Simulation summary

formula & space group & case & method & remark & result & experiment \\
\hline
CuO (cupric oxide) & P4/nmm, tetragonal & - & rev-vdW-DF2 & - & density of states within about 0.4 eV of the Fermi level 0.484 states/eV per atom & - \\
HfMoO$_{5}$ & Pm, monoclinic & ε_[100] = -3%, uniaxial & PET-MAD-S 1.6+D3(BJ) (machine-learned potential) & - & energy relative to the unstrained cell 5.226 meV/atom; uniaxial stress, positive in tension -4.202 GPa & - \\
WVS₃Se & P3m1 & constrained to the TaWS₃Se lattice & r2SCAN+rVV10 & - & net magnetic moment 0.17 μB/atom & - \\
KLaC$_{2}$O$_{6}$ & Cm, monoclinic & (001) plane strained biaxially by +3% & PET-MAD-S 1.6 (machine-learned potential) & - & volume 13.8 Å³/atom & - \\
ZnO (zinc oxide) & F$\bar{4}$3m, cubic & - & hybrid DFT (HSE06) & - & computed smallest direct gap 2.291 eV & band gap = 3.27 eV (zinc blende) \\
MoRe & P3m1, trigonal & under 16 GPa & optB88-vdW & - & density of states within about 0.2 eV of the Fermi level 1.101 states/eV per atom; mean Fermi velocity 3.927 10⁵ m/s & - \\
CaZrAs$_{2}$ & R$\bar{3}$m, rhombohedral & - & DFT (LDA) & - & density of states within about 0.2 eV of the Fermi level 0.174 states/eV per atom; mean Fermi velocity 6.376 10⁵ m/s & - \\
CuSbSe$_{2}$ (copper antimony diselenide) & P3m1, trigonal & - & DFT (LDA) & - & density of states within about 0.2 eV of the Fermi level 0.495 states/eV per atom; mean Fermi velocity 3.996 10⁵ m/s & - \\
Ba$_{3}$PtCrO$_{6}$ & C2/c, monoclinic & - & PBE+U & - & lattice constant a 9.810 Å; lattice constant b 10.27 Å; lattice constant c 7.078 Å; β of the conventional cell 93.10 ° & - \\
Zn$_{3}$Pb$_{2}$SiCl$_{18}$ & - & ultrathin sheet & DFT (r2SCAN) & - & computed band gap 1.85 eV & - \\
MnFe$_{3}$ & Pm$\bar{3}$m, cubic & (001) plane strained biaxially by +1.5% & DFT (PBE) & doubtful; without LO-TO splitting & highest zone-center phonon frequency 203 cm-1 & - \\
WMo & Cmmm, orthorhombic & (100) plane strained biaxially by -3% & MACE-MPA-0 (machine-learned potential) & - & volume 15.3 Å³/atom & - \\
NaCl-type sodium bromide & - & - & DFT (r2SCAN) & - & density 3.264 g/cm³; mean distance to the nearest neighbour 2.969 Å; lattice constant a 5.938 Å; mean distance from the Na site to its 6 nearest neighbours 2.969 Å & density = 3.2 g/cm³ (cubic, 298 K), a = 5.96 Å (cubic, single crystal) \\
LaBiAl$_{2}$O$_{6}$ & I$\bar{4}$2m, tetragonal & ε_[100] = +0.75%, uniaxial & DFT (LDA) & - & mean electron effective mass 0.27 m_e & - \\
Ga$_{2}$Al$_{3}$As$_{5}$ & I$\bar{4}$m2, tetragonal & (001) plane strained biaxially by -1.6% & DFT (PBE) & - & volume 23.2 Å³/atom & - \\
LaIrSi3 & I4mm & -2% biaxial strain in the (001) plane & DFT (PBEsol) & - & lowest optical phonon at the zone centre (negative if imaginary) 120.0 cm⁻¹ & - \\